Computed values

crystal	symmetry	method	result
Sc3CoPd2	P4/mmm	DFT-r2SCAN	orbital-resolved DOS at EF for Sc 3d (eV⁻¹ per Sc atom) 0.44; orbital-resolved DOS at EF for Co 3d (eV⁻¹ per Co atom) 0.18; orbital-resolved DOS at EF for Pd 4d (eV⁻¹ per Pd atom) 0.13
MnTi3(PO4)6	R3	r2SCAN+U	orbital-resolved DOS at EF for Mn 3d (eV⁻¹ per Mn atom) 0.032; orbital-resolved DOS at EF for Ti 3d (eV⁻¹ per Ti atom) 0.018; orbital-resolved DOS at EF for P 3p (eV⁻¹ per P atom) 0.003; orbital-resolved DOS at EF for O 2p (eV⁻¹ per O atom) 0.35